Simulation summary

Within DFT (r2SCAN), Al (space group Fm-3m) is found to have a density of states N(E) averaged over approximately EF ± 0.4 eV of 0.376 states/eV per atom.
Zr substituting for Hf in Hf3NbN4 (space group Pm-3m) (16.7% Zr) was studied in DFT (PBE), where its density of states N(E) averaged over approximately EF ± 0.4 eV equals 0.389 states/eV per atom.
Within DFT (PBE), L12 PdNi3 is found to have a density of states N(E) averaged over approximately EF ± 0.4 eV of 1.521 states/eV per atom, a near-EF spin polarization of -69.27 %, a highest spin magnetic moment among all atomic sites of 0.725 μB and an enthalpy of mixing ΔH_mix with respect to pure Fm-3m nickel and Fm-3m palladium of 52.75 meV/atom.
Within DFT (PBEsol), CeNi2GaP (space group Fmm2) is found to have a density of states N(E) averaged over approximately EF ± 0.4 eV of 1.645 states/eV per atom.
Within PBE+D3(BJ), ReMoS4 (space group C2/m) is found to have a density of states N(E) averaged over approximately EF ± 0.4 eV of 0.414 states/eV per atom.
Within DFT (r2SCAN), lutetium nickel borocarbide (space group I4/mmm) (remark: doubtful: the average over energy may be far from the value at the Fermi level itself, and can even change the other way) is found to have a density of states N(E) averaged over approximately EF ± 0.4 eV of 0.392 states/eV per atom.
Al_Ge (site 1 of 7) in ordered Sn0.25Ge1.75C (space group Cm) (1 of 21 replaced) was studied in GFN1-xTB (tight binding), where its density of states N(E) averaged over approximately EF ± 0.4 eV equals 0.070 states/eV per atom.
ordered W0.5Mo0.5Si2 (space group Fddd) was studied in vdW-DF-cx, where its density of states N(E) averaged over approximately EF ± 0.4 eV equals 0.119 states/eV per atom.
Within AM05, rutile chromium dioxide (space group P4_2/mnm) is found to have a density of states N(E) averaged over approximately EF ± 0.4 eV of 0.340 states/eV per atom, a near-EF spin polarization of 97.57 % and a highest spin magnetic moment among all atomic sites of 2.013 μB.
Within DFT (PBE), C_N (site 4 of 4) in MoTaN2 (space group P3m1) (25% C-doped) (remark: doubtful: the average over energy may be far from the value at the Fermi level itself, and can even change the other way) is found to have a density of states N(E) averaged over approximately EF ± 0.4 eV of 0.387 states/eV per atom.
Within LAK, Nb4GaSe8 (space group F-43m) (remark: doubtful) is found to have a density of states N(E) averaged over approximately EF ± 0.4 eV of 0.470 states/eV per atom.
Al2CuCoRu2 (space group P2/m) was studied in LAK, where its density of states N(E) averaged over approximately EF ± 0.4 eV equals 0.605 states/eV per atom, its near-EF spin polarization equals -26.32 % and its highest spin magnetic moment among all atomic sites equals 1.861 μB.
V_Ge[0] (5-fold site) in RhLaGe3 (space group Fmm2) ((110) biaxial strain ε = +1.2% (indexed on the ordered crystal's axes), 25 atoms per cell) was studied in DFT (r2SCAN), where its density of states N(E) averaged over approximately EF ± 0.4 eV equals 0.325 states/eV per atom.
ordered Ga0.5Al0.5 (space group Pm) was studied in DFT (PBE), where its density of states N(E) averaged over approximately EF ± 0.4 eV equals 0.363 states/eV per atom.
Nb2CN (space group R-3m) was studied in r²SCAN+SOC, where its density of states N(E) averaged over approximately EF ± 0.4 eV equals 0.303 states/eV per atom.
The (11-20) surface of NiAs-type CrTe (space group P63/mmc) (6.1 Å film) was studied in DFT (LDA), where its density of states N(E) averaged over approximately EF ± 0.4 eV equals 0.673 states/eV per atom, its near-EF spin polarization equals 25.62 % and its highest spin magnetic moment among all atomic sites equals 3.306 μB.
Within DFT (PBE), AlNi2As (space group Pmn2_1) (biaxially strained by -0.8% in the ordered crystal's own (001) plane) is found to have a density of states N(E) averaged over approximately EF ± 0.4 eV of 0.355 states/eV per atom.
Within DFT (PBEsol), Al4Ba (space group I4/mmm) (ε_biaxial = +1.5%, strain plane (001)) is found to have a density of states N(E) averaged over approximately EF ± 0.4 eV of 0.289 states/eV per atom.
Ni_Cu[0] in Al3CuNi2 (space group P4mm) (supercell size: 24 atoms) was studied in DFT (r2SCAN), where its density of states N(E) averaged over approximately EF ± 0.4 eV equals 0.353 states/eV per atom.
Within DFT (PBEsol), TaZrB4 (space group P6/mmm) is found to have a density of states N(E) averaged over approximately EF ± 0.4 eV of 0.231 states/eV per atom.
Within DFT (r2SCAN), SnW2TiS8 (space group C2/m) is found to have a density of states N(E) averaged over approximately EF ± 0.4 eV of 0.388 states/eV per atom.
Within DFT (PBE), Nb2Ta4N3 (space group C2/m) is found to have a density of states N(E) averaged over approximately EF ± 0.4 eV of 0.396 states/eV per atom and an energy relative to the composition-weighted average of Nb2N and Ta2N in their P-31m forms of -4.426 meV/atom.
A neutral Ir-on-Mo antisite (next to 4 Cu and 8 Mo) in Mo6IrCu (space group P4/mmm) (32-atom cell) was studied in DFT (r2SCAN), where its density of states N(E) averaged over approximately EF ± 0.4 eV equals 0.783 states/eV per atom.
V_C[0] (next to 3 Nb and 3 Ta) in Nb2Ta2HfC5 (space group Cm) (supercell size: 30 atoms) was studied in DFT (PBE) (remark: doubtful: the average over energy may be far from the value at the Fermi level itself, and can even change the other way), where its density of states N(E) averaged over approximately EF ± 0.4 eV equals 0.298 states/eV per atom.
Within DFT (LDA), HfNb3Ti2C6 (space group C2/m) is found to have a density of states N(E) averaged over approximately EF ± 0.4 eV of 0.310 states/eV per atom.
Within DFT (PBE), Al_Si (next to 4 Ni) in NiCoSi4 (space group R-3m) (4.17% Al-doped) is found to have a density of states N(E) averaged over approximately EF ± 0.4 eV of 0.232 states/eV per atom.
Within DFT (PBEsol), Pb8C6SnGe (space group F-43m) is found to have a density of states N(E) averaged over approximately EF ± 0.4 eV of 0.312 states/eV per atom.
Within LAK, Ga5N2PSbAs (space group Cm) (remark: doubtful) is found to have a density of states N(E) averaged over approximately EF ± 0.4 eV of 0.079 states/eV per atom.
Ir3Y5 (space group P4/ncc) was studied in DFT (PBEsol), where its density of states N(E) averaged over approximately EF ± 0.4 eV equals 0.673 states/eV per atom.
CaSiGe (space group R3m) was studied in AM05, where its density of states N(E) averaged over approximately EF ± 0.4 eV equals 0.263 states/eV per atom.
Within DFT (PBEsol), N_C (next to 3 Ta and 3 Ti) in TiTa2C3 (space group P-3m1) (1 of 12 replaced) is found to have a density of states N(E) averaged over approximately EF ± 0.4 eV of 0.327 states/eV per atom.
V2Nb3CN4 (space group Amm2) was studied in DFT (PBEsol) (remark: doubtful), where its density of states N(E) averaged over approximately EF ± 0.4 eV equals 0.363 states/eV per atom.